With DFT-HSE06, we obtain for ScAsSe [Pnma] a computed VBM–CBM gap of 0.40 eV.

Calculations on the point defect Mn_Al in scandium aluminate perovskite [No. 62] (site fraction 1/8) with DFT-r2SCAN yield a ΔE_sub of 3.54 eV.

Calculations on orthorhombic ordered Ta2NbMo0.5W0.5Co2 [No. 38] with DFT-r2SCAN yield a DOS near E_F (about ±0.4 eV) of 0.869 states/eV per atom and an E_mix (ref. Ta2NbMoCo2 and Ta2NbWCo2, both Fmm2) of -0.300 meV per atom.

With DFT-r2SCAN, we obtain for orthorhombic ordered Sc2Hf0.5Ti0.5O5 [No. 38] a volume of 13.0 Å^3/atom.

Calculations on monoclinic InAl2B3N6 [No. 8] with HSE12s yield a computed largest spacing between adjacent energy levels near the Fermi level of 2.955 eV and a computed E_LUMO − E_HOMO of 2.955 eV.

Calculations on the (010) surface of Ca2ZrO4 [Pbam] (9.8 Å film) with WC (remark: doubtful: it includes the strain energy of another functional's geometry) yield a γ_surf of 1.27 J/m2.

With DFT-r2SCAN, we obtain for Y2RuFe3 [P63/mmc] (remark: doubtful) an incompressibility of 110 GPa.

Calculations on trigonal In2CuAu3Sn3 [No. 156] with DFT-PBEsol yield a volume of 22.5 Å^3/atom.

With DFT-r2SCAN, we obtain for a (110) slab of tetragonal TiVZn4 [No. 123] (3.8 Å thick film) a net magnetization of 0.34 μ_B/atom.

With r²SCAN+D4, we obtain for monoclinic BaSrCuSi2O7 [No. 4] a largest local spin magnetic moment μ_spin of 0.702 μ_B and an E_mix (ref. Ba2CuSi2O7 and Sr2CuSi2O7, both P-421m) of -1.123 meV per atom.

With DFT-PBEsol, we obtain for a (100) slab of tetragonal SrInP [No. 129] (4.3 Å thick film) a valence band maximum below the vacuum level of 3.54 eV.

Calculations on tetragonal MgZrPd2 [No. 123] with PET-OMAD-S (machine-learned potential) yield a second-order elastic constant C44 of 50.96 GPa and a Voigt-Reuss-Hill Poisson ratio ν_VRH of 0.376.